Within r2SCAN, a Zn atom (neighbours O at 1.89 and 1.92 Å; nearest metal Zn at 2.45 Å; 2.24 Å from the defect) with the most spin in its sphere at an O vacancy holding one H (charge 0; as H on metal; the missing O was bonded to 1 In and 2 Zn; nearest metals Zn at 1.5 Å, Zn at 2.2 Å, In at 2.3 Å, Ga at 3.0 Å and Zn at 3.4 Å) in low-density amorphous structure of InGaZnO4 at 5.53 grams per cubic centimetre (remark: a learned potential made the glass; it may ionize in a larger cell; this form is never the stable one in HSE06) is found to have a site-projected s spin magnetisation (PAW sphere) of 0.095 electrons, a spin-up minus spin-down p occupancy of the atom's PAW sphere of 0.062 electrons and a d component of the site-projected spin magnetisation (PAW sphere) of 0.002 electrons.

An In atom (neighbours O at 2.02, 2.11, 2.19 and 2.22 Å; H at 1.86 Å; nearest metal Zn at 2.85 Å; 1.86 Å from the defect) at an O vacancy holding one H (charge 0; as H on metal; the missing O was bonded to 1 In, 1 Ga and 1 Zn; nearest metals Ga at 2.1 Å, Zn at 2.2 Å, In at 2.2 Å, Zn at 3.3 Å and Zn at 3.5 Å) in amorphous In-Ga-Zn oxide (In:Ga:Zn = 1:3:6) was studied in HSE06 on r²SCAN geometries (remark: a learned potential made the glass; it may ionize in a larger cell; this form is never the stable one in HSE06), where its site-projected s spin magnetisation (PAW sphere) equals 0.007 electrons, its spin-up minus spin-down p occupancy of the atom's PAW sphere equals 0.006 electrons and its d component of the site-projected spin magnetisation (PAW sphere) equals 0.002 electrons.